According to DFT-r2SCAN, Li4CaW3O12 [P2/c] has a ΔH<sub>f</sub> of -2.54 eV atom⁻¹. At the DFT-r2SCAN level, a Ba<sub>2</sub>PbWO<sub>6</sub>(101) slab [C2/m, No. 12] (remark: perhaps lowered by a distortion) shows an E<sub>surf</sub> of 0.49 J m-2.